Within RPBE//r2SCAN+rVV10, the reaction O-SiMe2(NMe2)* + H2O2 → O-SiMe(NMe2)(OMe)* + H2O (oxidant's insertion; following O-H* + SiMe2(NMe2)2 → O-SiMe2(NMe2)* + HNMe2; the grafted Si is bonded to one O of the surface) on α-cristobalite SiO2(101) surface with a single-silanol density of 4.9 nm⁻² (1.63 nm² supercell) (remark: not checked against measurements) is found to have an adsorption energy before reaction (negative if bound) of -0.18 eV, a reaction energy (from the separated reactants to the separated products) of -3.19 eV, a reaction energy (from the separated reactants to the separated products, at the best site found) of -3.31 eV, a reaction energy (from the separated reactants to the adsorbed products, before desorption) of -3.59 eV and a desorption energy of the gaseous product of 0.40 eV.
F on O's site in amorphous InGaZnO4 of low density (4.75 g/cm³) (charge +1, as a fluoride ion, with F bonded to Ga at 1.96 Å, In at 2.20 Å, In at 2.56 Å) was studied in DFT-r2SCAN (remark: a learned potential made the glass), where its highest harmonic wavenumber of the defect's atoms, with the host held equals 361 cm-1 and its Bader charge of that F equals -0.80 e.